Calculations on the earliest intermediate in the Br<sub>2</sub> oxidation, in water, of the Zn-Te linkage of the ZnTe cluster model Zn(OH)(H<sub>2</sub>O)<sub>2</sub>-TeH (3 further explicit waters, etchant at 1 mol/L, multistep oxidation; at this point: with the bond whole and no new group other than water on the metal) with B3LYP-D4/C-PCM yield a Zn-Te distance (bond to the leaving group) of 2.685 Å.